The reaction Al* + 3 F* + 2 C2H6(g) → AlF(C2H5)2(g) + 2 HF(g) at the added Al atom (originally bonded to 5 F) on α-AlF3(01-12) with an added AlF3 monomer (1.92 nm² cell) was studied in r2SCAN+rVV10 (remark: this method missed its lab check on which materials etch), where its overall ΔE per removed atom equals 7.52 eV.

Within HSE06-D3(BJ)//r2SCAN+rVV10, the etch reaction ScF3(s) + 3 HI(g) → ScI3(g) + 3 HF(g) of bulk ScF3 (Pm-3m) (remark: only r2SCAN+rVV10 has a lab check's verdict) is found to have an overall ΔE per removed atom of 4.05 eV.

Within RPBE//r2SCAN+rVV10, the reaction Sn* + 4 F* + 2 HNMe2(g) → Sn vacancy + SnF2(NMe2)2(g) + 2 HF(g) at a top Sn atom (originally bonded to 6 F) on SnF4 (001) (1.65 nm² cell) (remark: r2SCAN+rVV10 missed its lab check on which materials etch) is found to have an overall ΔE per removed atom of 2.49 eV.

Within ωB97M-V//r2SCAN+rVV10, the reaction Hf* + 4 F* + 2 Hacac(g) → Hf vacancy + HfF2(acac)2(g) + 2 HF(g) at a top Hf atom (originally bonded to 6 F) on HfF4 (100) (1.52 nm² cell) (remark: r2SCAN+rVV10 missed its lab check on which materials etch) is found to have an overall ΔE per removed atom of 2.93 eV.

The reaction Mg* + 2 Hacnac(g) → Mg vacancy holding 2 H + Mg(acnac)2(g) (acnac = 4-iminopent-2-en-2-olate) at a top Mg atom (originally bonded to 5 O) on unpassivated MgO(100) surface (1.41 nm² cell) was studied in rev-vdW-DF2//r2SCAN+rVV10 (remark: r2SCAN+rVV10 missed its lab check on which materials etch), where its overall ΔE per removed atom equals 0.57 eV.

The etch reaction LaF3(s) + THF(g) → LaF3(THF)(g) of LaF3 (bulk) (P-3c1) was studied in HSE06-D3(BJ)//r2SCAN+rVV10 (remark: only r2SCAN+rVV10 has a lab check's verdict), where its overall ΔE per removed atom equals 3.38 eV.

Within ωB97M-V//r2SCAN+rVV10, the reaction Al* + 3 F* + 2 HI(g) → Al vacancy + AlFI2(g) + 2 HF(g) at a top Al atom (originally bonded to 4 F and 2 O) on amorphous AlOF (in a rebuilt form of the surface, 1.39 nm² cell) (remark: r2SCAN+rVV10 missed its lab check on which materials etch; one site of one small amorphous model) is found to have an overall ΔE per removed atom of 6.05 eV.

The reaction Hf* + 4 Hhfac(g) → Hf vacancy holding 4 H + Hf(hfac)4(g) at a top Hf atom (originally bonded to 5 O) on bare amorphous HfO2 (1.19 nm² cell) was studied in r2SCAN+rVV10 (remark: this method missed its lab check on which materials etch; one patch of a glass that a learned potential made), where its overall ΔE per removed atom equals -4.68 eV.